Calculated properties

one calcium atom on an unsupported 1T-TiS2 monolayer with two sulfur vacancies, one on each side, at the closest possible distance, TS for passing through the sheet | r2SCAN+rVV10 (remark: the highest hop lies on one face, not in the crossing) | distance from the sheet's mid-plane: 1.92 Å | Bader charge of Ca: 1.54 e | shortest calcium–sulfur distance: 2.73 Å | shortest calcium–titanium distance: 3.12 Å | energy required to deform the sheet: 2.94 eV
amorphous Ga-Zn-O with Ga:Zn = 1:1, O atom (bonded to 2 Ga and 2 Zn at 1.89 to 2.28 Å) (the lower in coupling of 2 such), undefected host, quenched structure no. 4 | r2SCAN (remark: such values missed their lab check; a learned potential made the glass; the sign means little, as η is near 1) | ¹⁷O quadrupolar coupling constant C_Q: 3.00 MHz | electric-field-gradient (EFG) asymmetry η: 0.92
amorphous In-Ga-O with In:Ga = 1:2, O atom (bonded to 3 In and 1 Ga at 2.12 to 2.20 Å), undefected host, quenched structure no. 5 | r2SCAN (remark: such values missed their lab check; a learned potential made the glass) | ¹⁷O quadrupolar coupling constant C_Q: 2.25 MHz | electric-field-gradient (EFG) asymmetry η: 0.87
Mo(110) with half a monolayer of O adsorbed at three-fold hollows in a (2×1) pattern, C atom (bonded to O and 2 C; one of 2 alike) of intact adsorbed acetylacetone (enol), at a coverage of 0.89/nm² | r2SCAN ΔSCF on r2SCAN+rVV10 geometries (remark: not checked against measurements; at best metastable, as a reacted form is lower) | core-level C 1s binding-energy shift (relative to C bonded to O and 2 C in gaseous Hacac, C-O 1.25 Å, C-C 1.43 to 1.50 Å, after adding the adsorbate-free surface's work function): -1.81 eV | initial-state part of the C 1s shift (relative to C bonded to O and 2 C in gaseous Hacac, C-O 1.25 Å, C-C 1.43 to 1.50 Å, after adding the adsorbate-free surface's work function): 1.80 eV | final-state (screening) part of the C 1s shift (relative to C bonded to O and 2 C in gaseous Hacac, C-O 1.25 Å, C-C 1.43 to 1.50 Å, after adding the adsorbate-free surface's work function): -3.61 eV
Si-on-Hf substitution near the interface between an orthorhombic Hf0.5Zr0.5O2(100) overlayer and amorphous SiO2, site in the amorphous SiO2 film, 0.1 Å off interface 1, CN = 6 (O) | TASK (remark: one site in one model; a metastable level in HSE06; includes a wider rearrangement of the stack; not converged with the cell's size; the same calculation in HSE06 missed its lab check) | (-1/-2) charge transition level above the VBM of orthorhombic Hf0.5Zr0.5O2: 3.83 eV
tetragonal titanium trialuminide (space group No. 139), Cr diffusion via vacancies, initial configuration Cr on Al site plus V(Al), ground-state pair has Cr shifted to the Ti site | optB86b-vdW on r2SCAN geometries | Cr magnetic moment in the lowest-energy configuration: 1.72 Bohr magnetons
clean anatase TiO2(101), surface O atom (bonded to 2 Ti, and to Ti of the adsorbate; level with the adsorbate-free surface's top heavy atom; one of 2 alike) beside intact adsorbed TiCl4, at a coverage of 0.86/nm² | r2SCAN ΔSCF on r2SCAN+rVV10 geometries (remark: its lab check passed, but had no case like this) | O 1s core-level binding energy (CLBE, from the surface's pre-adsorption vacuum level, aligned to one measured peak): 535.75 eV | binding energy offset of the oxygen 1s photoemission peak from the substrate's own peak: 0.17 eV | O 1s core-level shift excluding final-state screening, relative to the same line of the substrate: 0.12 eV | final-state term of ΔE_B(O 1s) relative to the substrate peak: 0.05 eV
β-Si3N4(0001) surface with 6.0 OH/nm² and 6.0 NH/nm², ordered monolayer of the silanetriol C11H24O3Si (O-H* + R-Si(OH)3 → O-Si(OH)2R* + H2O, R = undec-10-enyl), Γ = 2 molecules nm⁻², 1/cell | rev-vdW-DF2 (remark: the silanes aren't cross-linked) | tail gauche bond count: 0 per cell | average number of bonds anchoring the adsorbate to the surface: 1 per molecule | adsorbate silicon to surface oxygen bond length: 1.69 Å
isolated Co adatom on Rh(111) under 3% biaxial tensile strain | PBEsol | nearest-neighbor Rh distance at the lowest-energy site: 2.30 Å | adsorption height at the most stable site, measured from the clean surface's topmost atom: 1.52 Å | Bader charge at the most stable site: 0.29 e | absolute value of the Hirshfeld-projected spin moment on the adatom, most stable site: 2.12 Bohr magnetons | relative energy of the hcp site with respect to the fcc site: -0.154 eV
amorphous In-Ga-Zn oxide (In:Ga:Zn = 2:1:3), O atom (bonded to 3 In and 1 Ga; 2.89 Å from the defect) at interstitial H (charge -1; as H on metal; nearest metals Ga at 1.6 Å, In at 2.1 Å, In at 2.9 Å, Zn at 3.4 Å and Ga at 3.7 Å) | r2SCAN (remark: not checked against measurements; a learned potential made the glass; usually not the lowest form at this charge; includes a lasting rearrangement of the glass; without the cell's charged background, about 0.2 eV higher per unit of positive charge; with the core hole its sign may differ) | O 1s BE shift (initial state only) vs. mean O BE of the defect-free film: 0.01 eV | change in the atom's initial-state O 1s binding energy on introducing the defect: 0.05 eV
amorphous In-Zn-O with In:Zn = 1:3, O atom (neighbours Zn at 1.94 Å (which has 3 O), Zn at 2.01 Å (4 O), Zn at 2.02 Å (4 O), Zn at 2.15 Å (4 O); 1.52 Å from the defect) at an O vacancy (charge +2; the missing O was bonded to 4 Zn; nearest metals Zn at 1.8 Å, Zn at 1.9 Å, Zn at 2.0 Å, Zn at 2.1 Å and Zn at 3.0 Å) | r2SCAN (remark: not checked against measurements; a learned potential made the glass; without the cell's charged background, about 0.2 eV higher per unit of positive charge; with the core hole its sign may differ) | O 1s BE shift (initial state only) vs. mean O BE of the defect-free film: 0.69 eV | change in the atom's initial-state O 1s binding energy on introducing the defect: 1.17 eV
amorphous Ga-Zn-O with Ga:Zn = 2:1, Ga atom (bonded to 4 O; 3.00 Å from the defect) at an O vacancy holding one H (charge -1; as H on metal; the missing O was bonded to 2 Ga and 2 Zn; nearest metals Ga at 1.8 Å, Zn at 2.1 Å, Zn at 2.1 Å, Ga at 2.4 Å and Ga at 3.3 Å) | r2SCAN (remark: not checked against measurements; a learned potential made the glass; metals trap two of the electrons; includes a lasting rearrangement of the glass; without the cell's charged background, about 0.2 eV higher per unit of positive charge; with the core hole its sign may differ) | Ga 1s BE shift (initial state only) vs. mean Ga BE of the defect-free film: 0.07 eV | change in the atom's initial-state Ga 1s binding energy on introducing the defect: -0.18 eV